Simulation summary

We ran DFT-r2SCAN on NiCu3 (Pnma) and found that its perceptual lightness L* is 85, its a* coordinate in CIELAB color space is 0.00, its yellowness (b*) is 4 and its C*$_{ab}$ is 4.
We ran DFT-r2SCAN on Zn$_{5}$PdBa$_{2}$ (Cmcm, no. 63) and found that its perceptual lightness L* is 85, its a* coordinate in CIELAB color space is -2, its yellowness (b*) is 6 and its C*$_{ab}$ is 6.
We ran DFT-r2SCAN on IrCoMnV (Pmmm, no. 47) and found that its perceptual lightness L* is 81, its a* coordinate in CIELAB color space is -2, its yellowness (b*) is 0.00 and its C*$_{ab}$ is 2.
When Zn$_{8}$Ca (I4/mmm, no. 139) is calculated with DFT-r2SCAN, the perceptual lightness L* is 92, the a* coordinate in CIELAB color space is 2, the yellowness (b*) is 2 and the C*$_{ab}$ is 3.
We ran DFT-r2SCAN on MnMo$_{2}$B$_{2}$ (Immm, no. 71) and found that its perceptual lightness L* is 79, its a* coordinate in CIELAB color space is 1, its yellowness (b*) is 3 and its C*$_{ab}$ is 3.
When Ta$_{2}$LaBa$_{3}$O$_{9}$ (P$\bar{3}$m1, no. 164) is calculated with DFT-r2SCAN, the perceptual lightness L* is 31, the a* coordinate in CIELAB color space is -4, the yellowness (b*) is -10 and the C*$_{ab}$ is 11.
When La2Ni3Sb4 (P-4m2) is calculated with DFT-r2SCAN, the perceptual lightness L* is 73, the a* coordinate in CIELAB color space is 3, the yellowness (b*) is 3 and the C*$_{ab}$ is 4.
We ran DFT-r2SCAN on Zn$_{3}$AuIrRhZr$_{3}$ (P$\bar{6}$, no. 174) and found that its perceptual lightness L* is 80, its a* coordinate in CIELAB color space is -3, its yellowness (b*) is 2 and its C*$_{ab}$ is 4.
We ran DFT-r2SCAN on IrNi$_{3}$Hf$_{2}$Si$_{4}$ (P$\bar{4}$m2, no. 115) and found that its perceptual lightness L* is 75, its a* coordinate in CIELAB color space is -1, its yellowness (b*) is -1 and its C*$_{ab}$ is 1.
When SrAu2GaGe (P4/nmm) is calculated with DFT-r2SCAN, the perceptual lightness L* is 81, the a* coordinate in CIELAB color space is -5, the yellowness (b*) is 3 and the C*$_{ab}$ is 6.
When GaNiSc$_{2}$ (Fm$\bar{3}$m, no. 225) is calculated with DFT-r2SCAN, the perceptual lightness L* is 70, the a* coordinate in CIELAB color space is -1, the yellowness (b*) is -7 and the C*$_{ab}$ is 7.
We ran r2SCAN+rVV10 on La4SiAsS2 (P2/m) and found that its perceptual lightness L* is 59, its a* coordinate in CIELAB color space is 2, its yellowness (b*) is -4 and its C*$_{ab}$ is 5.
When Ag$_{2}$Cu (I4/mmm, no. 139) is calculated with DFT-r2SCAN, the perceptual lightness L* is 92, the a* coordinate in CIELAB color space is 1, the yellowness (b*) is 17 and the C*$_{ab}$ is 17.
When Y3Ni6Si2 (Im-3m) is calculated with DFT-r2SCAN, the perceptual lightness L* is 84, the a* coordinate in CIELAB color space is -5, the yellowness (b*) is 17 and the C*$_{ab}$ is 18.
When Al$_{3}$Y$_{2}$Ge$_{2}$ (C2/m, no. 12) is calculated with DFT-r2SCAN, the perceptual lightness L* is 80, the a* coordinate in CIELAB color space is 0.00, the yellowness (b*) is -2 and the C*$_{ab}$ is 2.
We ran DFT-r2SCAN on LaFeCo3B (P6/mmm) and found that its perceptual lightness L* is 80, its a* coordinate in CIELAB color space is -2, its yellowness (b*) is 1 and its C*$_{ab}$ is 3.
When Ag$_{2}$LaGeSi (I4mm, no. 107) is calculated with DFT-r2SCAN, the perceptual lightness L* is 74, the a* coordinate in CIELAB color space is -2, the yellowness (b*) is -2 and the C*$_{ab}$ is 3.
We ran DFT-r2SCAN on CaPd8Zn4 (I4/mmm) and found that its perceptual lightness L* is 79, its a* coordinate in CIELAB color space is 2, its yellowness (b*) is 3 and its C*$_{ab}$ is 4.
We ran DFT-r2SCAN on Cu$_{2}$Ni$_{3}$Ba (P6/mmm, no. 191) and found that its perceptual lightness L* is 79, its a* coordinate in CIELAB color space is 1, its yellowness (b*) is 4 and its C*$_{ab}$ is 4.
We ran DFT-r2SCAN on PtRhMoV (Pmmm, no. 47) and found that its perceptual lightness L* is 85, its a* coordinate in CIELAB color space is 1, its yellowness (b*) is 1 and its C*$_{ab}$ is 1.
We ran DFT-r2SCAN on Ga$_{3}$Co$_{2}$ (P$\bar{3}$m1, no. 164) and found that its perceptual lightness L* is 68, its a* coordinate in CIELAB color space is 2, its yellowness (b*) is 0.00 and its C*$_{ab}$ is 2.
We ran r2SCAN+rVV10 on La$_{8}$AsSe$_{3}$S$_{4}$ (R$\bar{3}$m, no. 166) and found that its perceptual lightness L* is 46, its a* coordinate in CIELAB color space is 22, its yellowness (b*) is -10 and its C*$_{ab}$ is 24.
We ran DFT-r2SCAN on In$_{3}$Zn$_{4}$MgCa$_{2}$ (P$\bar{4}$m2, no. 115) and found that its perceptual lightness L* is 81, its a* coordinate in CIELAB color space is -3, its yellowness (b*) is 2 and its C*$_{ab}$ is 4.
We ran DFT-r2SCAN on TiMnCoRh (F-43m) and found that its perceptual lightness L* is 82, its a* coordinate in CIELAB color space is -1, its yellowness (b*) is -1 and its C*$_{ab}$ is 1.